Formula & Symmetry & System & Functional & Result \\
\hline
coesite (SiO2) & - & -1.6% biaxial strain in the (010) plane & non-SCC DFTB (tight binding) & strain energy Es 4.295 meV per atom; avg. in-plane stress (+ = tension) -3.796 GPa \\
Hg5STe4 & No. 44 & +3% biaxial strain in the (010) plane, other dimensions held & r2SCAN & strain energy Es 16.48 meV per atom; avg. in-plane stress (+ = tension) 2.470 GPa \\
famatinite-type Cu3AsSe4 & - & +1.8% shear strain between [100] and [001] & MACE-MPA-0 (machine-learned potential) & strain energy Es 0.449 meV per atom; stress in shear 0.359 GPa \\
MnP-type NiSi & - & +2.25% shear strain between [001] and [010] & MACE-MPA-0 (machine-learned potential) & strain energy Es 2.039 meV per atom; stress in shear 2.397 GPa \\
In2Al3P5 & R3m & +1.5% biaxial strain in the (10-10) plane & GFN1-xTB (tight binding) & strain energy Es 3.887 meV per atom; avg. in-plane stress (+ = tension) 1.783 GPa \\
B6As5Sb & No. 8 & -1% biaxial strain in the (001) plane & CHGNet 0.3.0 (machine-learned potential) & strain energy Es 1.357 meV per atom; avg. in-plane stress (+ = tension) -1.488 GPa \\
SnGe4SiN8 & Pm & +5.4% shear strain between [100] and [010] & MACE-MPA-0+D3(BJ) (machine-learned potential) & strain energy Es 4.974 meV per atom; stress in shear 2.278 GPa \\
Bi3SbSeTe5 & No. 160 & +1% biaxial strain in the (0001) plane & GFN1-xTB (tight binding) & strain energy Es 1.157 meV per atom; avg. in-plane stress (+ = tension) 0.619 GPa \\
La6Sn3O2 & I4/mmm & +2.4% biaxial strain in the (001) plane & MACE-MPA-0 (machine-learned potential) & strain energy Es 9.798 meV per atom; avg. in-plane stress (+ = tension) 2.167 GPa \\
V4Co5Sb5 & No. 82 & +2% biaxial strain in the (100) plane, other dimensions held & PBEsol & strain energy Es 13.82 meV per atom; avg. in-plane stress (+ = tension) 6.489 GPa \\
Hf4ZrN4 & No. 87 & -0.5% biaxial strain in the (001) plane & HSE06 & strain energy Es 0.949 meV per atom; avg. in-plane stress (+ = tension) -2.205 GPa \\
RbKCl2F12 & No. 148 & +2% biaxial strain in the (11-20) plane, other dimensions held & PET-OMat-S (machine-learned potential) & strain energy Es 1.229 meV per atom; avg. in-plane stress (+ = tension) 0.590 GPa \\